Calculated properties

According to PBE+D3(BJ), rhombohedral GaInSe₂ (R3m) has a bulk modulus of 29 GPa.
According to MACE-MPA-0 (machine-learned potential), orthorhombic Co₂HfInSc (Cmmm) has a bulk modulus of 107 GPa.
According to SevenNet-0+D3(BJ) (machine-learned potential), Sc2TiSiO7 (Cm) has a bulk modulus of 131 GPa.
At the PBEsol+D3 level, tetragonal AlInN₂ (P4̄m2) shows a bulk modulus of 161 GPa.